{"formula": "ZrAc2CaTe6", "sg": "P2_1/c", "xc": "r²SCAN+rVV10", "net magnetic moment [μB/atom]": 0.0}
{"formula": "Pt8Ge", "sg": "I4/mmm", "xc": "r2SCAN", "net magnetic moment [μB/atom]": 0.0}
{"formula": "Gd3BiO6", "sg": "P-3m1", "xc": "r2SCAN", "net magnetic moment [μB/atom]": 0.0}
{"formula": "alpha-WO3", "sg": "P4/nmm", "xc": "HSE06", "net magnetic moment [μB/atom]": 0.0}